Calculated properties

## a-InGaZnO₄, O atom (bonded to 1 In, 1 Ga and 1 Zn; 3.55 Å from the defect) at interstitial H (charge -1; as a hydroxyl; nearest metals Zn at 2.2 Å, Ga at 2.4 Å, Ga at 2.6 Å, In at 2.7 Å and Ga at 3.1 Å)
r2SCAN results
remark: such values missed their lab check; a learned potential made the glass; the structure isn't a minimum in HSE06; metals trap two of the electrons, and in HSE06 such forms are almost never as stable as charge +1; includes a lasting rearrangement of the glass
¹⁷O quadrupole coupling C_Q (eQV_zz/h): 5.93 MHz
EFG asymmetry parameter η: 0.68